DFT results

Crystal & Case & Theory & Remark & Energy of the heaped or upright form less the flat-lying form [eV] \\
\hline
Ir_4 cluster on the clean TiC(100) surface & unreacted with the surface & PBEsol & the same calculation in r2SCAN+rVV10 missed its lab check & 1.20 \\
Ti_6 on bare β-Mo$_{2}$N-type tetragonal W$_{2}$N(001) & unreacted with the surface & RPBE & the same calculation in r2SCAN+rVV10 missed its lab check; a larger cell may hold a lower, longer shape; rests on an intact structure that is metastable against reacting with the surface; the surface is metastable, as it has a lower form & 1.17 \\
6-atom Mo cluster on hydroxylated monoclinic HfO2(-111), with 2.3 terminal OH and 2.3 bridging OH per nm² & unreacted with the surface & r2SCAN+rVV10 & this method missed its lab check; rests on an intact structure that is metastable against reacting with the surface; the flat form isn't level & -2.24 \\
Au_5 on α-cristobalite SiO$_{2}$(101) with 4.9 F/nm² & unreacted with the surface & PBEsol & the same calculation in r2SCAN+rVV10 missed its lab check; the flat form isn't level & 0.00 \\
Pd_4 on one layer of hexagonal BN (h-BN) & unreacted with the surface & r2SCAN+rVV10 in VASP & this method missed its lab check & -1.48 \\
a 4-atom Sn cluster on bare Si(100), with buckled dimers (p(2×2)) & unreacted with the surface & HSE06+D3(BJ)//r2SCAN+rVV10 & the same calculation in r2SCAN+rVV10 missed its lab check; the flat form isn't level & 1.29 \\
adsorbed molybdenum cluster of 2 atoms on clean α-MoO$_{3}$(010) & unreacted with the surface & HSE06+D3(BJ)//r2SCAN+rVV10 & the same calculation in r2SCAN+rVV10 missed its lab check; an atom lies within the surface; the program warned about an electronic state & -0.09 \\
6-atom silver nucleus on the surface of monolayer MoS$_{2}$ & unreacted with the surface & r2SCAN+rVV10 & this method missed its lab check; the flat form isn't level & -0.32 \\
Mo(110)-supported Sb4 cluster & unreacted with the surface & r2SCAN+rVV10 & this method missed its lab check; a much lower form may have been missed & 4.70 \\
tin cluster (n = 3) on a bare TiN(111) substrate with an titanium-terminated surface & unreacted with the surface & r2SCAN+rVV10 & this method missed its lab check; a much lower form may have been missed; the program warned about an electronic state; the slab's magnetism may be an artefact & 5.52 \\
4-atom rhodium nucleus on clean θ-TaN(0001) (Ta-terminated) & unreacted with the surface & r2SCAN+rVV10 & this method missed its lab check; a larger cell may hold a lower, longer shape; the slab's magnetism may be an artefact & 3.92 \\
a 6-atom Al cluster on bare α-Al2O3(0001) & unreacted with the surface & HSE06+D3(BJ)//r2SCAN+rVV10 & the same calculation in r2SCAN+rVV10 missed its lab check; the flat form isn't level & -0.69 \\
a 3-atom Ir cluster on bare RuAl(110) & unreacted with the surface & r2SCAN+rVV10 & this method missed its lab check; the program warned about an electronic state; the slab's magnetism may be an artefact & 1.66 \\
Ru(0001)-supported In4 cluster & unreacted with the surface & RPBE & the same calculation in r2SCAN+rVV10 missed its lab check; a larger cell may hold a lower, longer shape & 0.81 \\
2-atom ruthenium nucleus on the surface of monolayer WSe$_{2}$ & unreacted with the surface & r2SCAN+rVV10 & this method missed its lab check; rests on an intact structure that is metastable against reacting with the surface; the flat form isn't level & 0.37 \\
W(110)-supported Re5 cluster & unreacted with the surface & r2SCAN+rVV10 & this method missed its lab check; the program warned about an electronic state & 1.36 \\
Cu(111)-supported Ti6 cluster & unreacted with the surface & RPBE & the same calculation in r2SCAN+rVV10 missed its lab check; a larger cell may hold a lower, longer shape; the program warned about an electronic state; its magnetic state differs between methods & -0.01 \\
4-atom Mo cluster on bare C54-TiSi2(001) & unreacted with the surface & r2SCAN+rVV10 & this method missed its lab check; rests on an intact structure that is metastable against reacting with the surface; the thin slab distorts; the surface is metastable, as it has a lower form & 2.31 \\
Cu_2 cluster on the clean MgO(100) surface & unreacted with the surface & rev-vdW-DF2 & the same calculation in r2SCAN+rVV10 missed its lab check & -0.32 \\